| formula | symmetry | case | functional | result |
|---|---|---|---|---|
| Ag$_{2}$RhCoTe$_{8}$ | C2/m, monoclinic | - | PBEsol | density of states within about 0.4 eV of the Fermi level 0.470 states/eV per atom; shear modulus (Hill average) 25.27 GPa; Young's modulus (Hill average) 63.38 GPa; highest zone-centre vibration of the computed cell 245.0 cm⁻¹; energy of mixing from RhAgTe4 and CoAgTe4 in the P2/m structure -0.068 meV/atom; Poisson's ratio (Hill average) 0.254 |
| ordered GeS$_{1.75}$Te$_{0.25}$ | Pm, monoclinic | at the lattice parameters of Hf$_{4}$S$_{7}$Te | LDA | density of states within about 0.4 eV of the Fermi level 0.245 states/eV per atom |
| Cu$_{3}$ScLuLa | I4/mmm, tetragonal | - | N12 | density of states within about 0.4 eV of the Fermi level 0.864 states/eV per atom |
| ordered YTiSi$_{0.75}$Ge$_{0.25}$ | I4mm, tetragonal | - | r2SCAN | density of states within about 0.4 eV of the Fermi level 0.942 states/eV per atom |
| PtNb$_{2}$Ta$_{2}$ | Cm, monoclinic | - | r²SCAN+SOC | density of states within about 0.4 eV of the Fermi level 0.813 states/eV per atom |
| RhV | Cmcm, orthorhombic | - | HSEsol | density of states within about 0.4 eV of the Fermi level 0.427 states/eV per atom |
| V$_{5}$Ta | C2/m, monoclinic | - | PBEsol | density of states within about 0.4 eV of the Fermi level 1.569 states/eV per atom; highest zone-centre vibration of the computed cell 264.3 cm⁻¹ |
| Pt2SiGe | Pmc21 | - | AM05 | density of states within about 0.4 eV of the Fermi level 0.259 states/eV per atom |